WNbMo4 (P-3m1) by HISS -> V/N 16 Å^3/atom
Y2AuO2 (I4/mmm) by hybrid DFT (HSE06) -> V/N 18 Å^3/atom
ordered InGa0.5Al0.5Sb0.5As2.5 (Cm), +1.5% uniaxial strain parallel to [001] by DFT (r2SCAN) -> maximum first-shell Al–neighbour separation r_max 2.518 angstrom, average transverse strain -0.550 %
RuNO2F6 (Cmmm) by HSE06+D3(BJ) -> lowest zone-center optical phonon frequency (negative if imaginary) 19.21 cm⁻¹
AlInAsBi (Pmm2) by DFT (r2SCAN) -> calculated density 5.880 g/cm^3, mean nearest-neighbour distance 2.618 angstrom, unit cell dimension a 4.348 angstrom, unit-cell parameter b 4.420 angstrom, c-axis length 6.254 angstrom, ⟨dNN⟩ (As site, 4-fold coordination) 2.608 angstrom
ScPt2Ga (P6_3/mmc) by HSEsol -> calculated bandgap energy 0.0 eV
AsTaO4 (I41/a) by MACE-MPA-0+D3(BJ) (machine-learned potential) -> V/N 11 Å^3/atom
TiPb2O6 (P-31m) by DFT (r2SCAN) -> heat of formation -1.6 eV per atom
CdHgZn2Te4 (I-4) by DFT-LDA -> compression modulus 50 GPa
BaCoIrCu (Cm) by DFT (r2SCAN) -> V/N 22 Å^3/atom
Re2FeSn3 (Cmmm) by SevenNet-0 (machine-learned potential) -> heat of formation 0.2 eV per atom
ordered Ge0.5Sn0.5S0.5Se0.5 (Cm) by vdW-DF3-opt1 -> heat of formation -0.4 eV per atom
Sc2TiGa (P4/mmm) by PBEsol+DMFT -> long-time d-shell moment in the paramagnet (maximum over sites) 0.314 μB, max. d-shell μ_inst 1.709 μB, quasiparticle mass renormalisation 1.139
CaLaFe2C2 (Imma) by WC -> V/N 16 Å^3/atom
lanthanum niobate (F-43m) by DFT (r2SCAN) -> calculated density 2.286 g/cm^3, mean nearest-neighbour distance 1.917 angstrom, unit cell dimension a 9.508 angstrom, ⟨dNN⟩ (La site, 4-fold coordination) 2.271 angstrom [measured: LaNbO4 (monoclinic, C2/c): density = 5.906 g/cm³ (powder, X-ray density, XRD unit cell)]
CaPdF6 (Fm-3m) by DFT (PBEsol) -> Poisson's ratio (Hill) 0.337
NbCr2Si (Ama2) by PET-OMat-S (machine-learned potential) (remark: without LO-TO splitting) -> maximum zone-center phonon frequency (no LO-TO splitting) 372 cm⁻¹
V5Au (Cmmm) by DFT (r2SCAN) -> DOS within ~0.2 eV of EF 0.870 states/eV per atom
Ta2Nb2MoP5 (P-6m2) by PET-OMat-S (machine-learned potential) -> V/N 16 Å^3/atom
rubidium niobate (R3m) by DFT (r2SCAN) (remark: without LO-TO splitting) -> maximum zone-center phonon frequency (no LO-TO splitting) 609 cm⁻¹
CrMn2Ni (Fm-3m), (001) in-plane biaxial strain of +1.2% by PBEsol+SOC (remark: doubtful) -> calculated bandgap energy 0.0 eV
InAl5 (Pmmm) by DFT (r2SCAN) -> V/N 18 Å^3/atom
Pt2P3N (P2_1), -4.5% uniaxial strain parallel to [010] by DFT (r2SCAN) -> unit cell dimension a 5.595 angstrom, unit-cell parameter b 5.288 angstrom, c-axis length 5.616 angstrom, calculated density 9.936 g/cm^3, mean nearest-neighbour distance 2.013 angstrom, shortest Pt–neighbor distance in the first coordination shell 2.232 angstrom
Nb2PdSi2 (Immm) by PET-OMat-S (machine-learned potential) -> V/N 16 Å^3/atom